DFT results

Ba2PdCu (Amm2); LDA; volume: 28.0 Å³/atom